According to HSE06, the Zr_Ti defect in L12 titanium trialuminide (site fraction 1/8) has a substitution energy E_sub of -0.36 eV.
At the r2SCAN+D3(BJ) level, As substituting for S (site 4 of 5) in ZrMo3S5Te3 (space group P3m1) (1 in 20) (remark: doubtful) shows a net spin magnetic moment per cell of 1.935 Bohr magnetons.
At the r2SCAN level, Ca₂Cs₂AsSb (space group P4mm) shows a bulk elastic modulus of 20 GPa.
According to PET-MAD-S 1.6+D3(BJ) (machine-learned potential), the (100) surface of KCsS (space group P4/nmm) (12.6 Å thick layer) has a surface energy per unit area of 0.39 J m-2.